First-principles data

## pristine m-WO₃(001), ordered monolayer of the carboxylic acid C11H5F17O2 (R-COOH → RCOO* + H*, R = 1H,1H,2H,2H-perfluorodecyl, H* on a surface anion), 1.84 molecules per nm², 1 per cell
BEEF-vdW on rev-vdW-DF2 geometries results
remark: this kind of calculation missed its lab check; such changes were mostly too negative; protons moved, so the layer isn't quite the equation's product
coating-induced vacuum level shift without band bending: -1.02 eV